DFT results

| formula | space group | case | experiment | theory | remark | result |
|---|---|---|---|---|---|---|
| NbNiRh₂ | R-3m | - | - | r²SCAN | the magnetic order is undecided | largest site-resolved magnetic moment 0.40 Bohr magnetons; volume magnetization μ0M 0.10 T; Fermi-level spin polarization magnitude 14 %; energy advantage of parallel spin alignment over the best alternative arrangement 1 meV per magnetic atom |
| HfTi₂C₃ | P-3m1 | - | - | r²SCAN | - | density 7.85 g/cm³; decomposition energy ΔEd (compound minus competing phases) 43 meV per atom; cohesive energy Ec 7.40 eV per atom; Fermi-level density of states 0.13 per eV per atom |
| CaMo₂O₄ | I-4m2 | - | - | HSE06 | - | magnetic moment per atom 0.00 μB per atom |
| KGaTe₂(101) surface | I-42d | - | - | r2SCAN+rVV10 | - | surface formation energy 0.34 J m-2 |
| V₂Ru₃In | P4/mmm | - | - | PBEsol+DMFT at 600 K with a fixed double counting, paramagnetic | - | DMFT spectral gap in the paramagnetic state 0.0 eV; m*/m_DFT from DMFT 1.24; linear specific-heat coefficient γ (DMFT, per f.u.) 20.1 mJ/(mol K²); largest DMFT instantaneous local moment m_inst along the spin quantisation axis 1.80 Bohr magnetons; largest long-time local moment (z component, paramagnetic DMFT) 0.25 Bohr magnetons |
| Fe₃Zn₄ | I4/mmm | - | - | r²SCAN | - | mean atomic volume 13.0 Å³/atom |
| Ba3NiSb2O9 | P63/mmc | - | - | r²SCAN | - | largest site-resolved magnetic moment 1.68 Bohr magnetons; volume magnetization μ0M 0.00 T; energy advantage of parallel spin alignment over the best alternative arrangement -16 meV per magnetic atom |
| C15 NbCo₂ | Fd-3m | - | - | r²SCAN | - | largest site-resolved magnetic moment 1.60 Bohr magnetons; volume magnetization μ0M 1.00 T; Fermi-level spin polarization magnitude 4 %; energy advantage of parallel spin alignment over the best alternative arrangement 67 meV per magnetic atom |
| Fe3Co5 | Cmmm | (221) surface | - | r²SCAN | - | surface formation energy 2.55 J m-2 |
| beta-chromium arsenate | - | - | - | the RPA on the spins' coupling (on r2SCAN+U's orbitals) | too small to rank the orders | E_AFM − EFM (RPA) 0.0 meV per magnetic atom |
| Rb₂KZn₂F₇(001) surface | I4/mmm | - | - | r²SCAN | - | ionization potential (IP) 5.22 eV |
| AgAu | R-3m | - | Ag0.5Au0.5 (alloy, Fm-3m): formation enthalpy -0.95 kcal/mol, or -0.0412 eV/atom (solid solution) | r²SCAN | - | ΔEf -0.06 eV per atom |
| SrMnO₂ | P2/c | - | - | the RPA on formation and cohesion (on r2SCAN's orbitals) | from α-Mn | RPA-calculated E_form -2.403 eV per atom |
| thortveitite-type indium germanate | C2/m | - | band gap 4.43 eV | HSE06 | - | calculated VBM–CBM gap 3.89 eV |
| wurtzite-derived Mg2SbN3 | Cmc21 | - | - | the RPA on formation and cohesion (on r2SCAN's orbitals) | - | RPA cohesive energy 3.79 eV per atom; RPA-calculated E_form -0.50 eV per atom |
| BaAu₃Sb | Cmcm | - | - | r²SCAN | - | density 11.03 g/cm³; decomposition energy ΔEd (compound minus competing phases) 29 meV per atom; cohesive energy Ec 3.59 eV per atom; Fermi-level density of states 0.29 per eV per atom |
| Zn₂Sb₂O₇ | C2/c | - | - | HSE06 | - | ΔEf -1.33 eV per atom |
| CdBeGe₂N₄ | I-4 | - | - | AFQMC on cohesion (against r2SCAN) | - | AFQMC correction to E_coh 0.07 eV per atom |
| Ca₂VO₃ | P-3m1 | gap: HSE06, wavelength: 589, thickness: 500 | - | r2SCAN+U | - | calculated Kane energy at the minimum direct band gap 0.03 eV |
| YMn₄P₂ | P4₂/mnm | - | - | r²SCAN | - | density 6.03 g/cm³; decomposition energy ΔEd (compound minus competing phases) 19 meV per atom; cohesive energy Ec 4.15 eV per atom; Fermi-level density of states 0.63 per eV per atom |
| CsBiO2 | C2/c | - | - | r²SCAN | - | mean Li half-cell voltage on discharge to 1.5 V 1.79 V; lithium storage capacity with a lower cutoff voltage of 1.5 V 287 mAh/g; ΔV/V (Li half-cell, discharged to 1.5 V) 51 %; proportion of total capacity available from complete Bi reduction 75 % |
| CuMn2V3(PO4)6 | P1 | - | - | HSE06 | - | calculated VBM–CBM gap 2.53 eV |
| trigonal yttrium oxyfluoride | - | - | - | diffusion Monte Carlo on cohesion (with LDA's fixed nodes) | - | DMC atomization energy per atom 6.906 eV per atom |
| gallium(III) selenide | R-3c | - | Ga2Se3 (β, Cc): band gap 1.96 eV (300 K, indirect, electroabsorption) | HSE06 | - | calculated VBM–CBM gap 0.00 eV |
| Ni3Si | Pm-3m | - | - | r²SCAN | - | bulk elastic modulus 241 GPa |
| CrTeCl | P3m1 | - | - | r2SCAN+rVV10 | the magnetic order is undecided | largest site-resolved magnetic moment 3.09 Bohr magnetons; volume magnetization μ0M 0.47 T; energy advantage of parallel spin alignment over the best alternative arrangement 1 meV per magnetic atom |
| Ag₂GaAlSe₄(121) surface | I-4 | - | - | r²SCAN | - | surface formation energy 0.49 J m-2 |
| Ti₄WC₄ | I4/m | - | - | PBEsol | - | shear modulus 156 GPa; E-modulus 386 GPa |
| D03 triiron aluminide(311) surface | - | - | - | r²SCAN | - | surface formation energy 2.21 J m-2 |
| ZnBe₂Te₃ | Cc | - | - | r2SCAN+rVV10 | - | calculated VBM–CBM gap 2.32 eV |
| SnVO₄ | I4₁md | - | - | r²SCAN | - | ΔEf -2.21 eV per atom |
| Ti₄Ta₂C₅(131) surface | C2/m | - | - | r²SCAN | - | surface formation energy 2.12 J m-2 |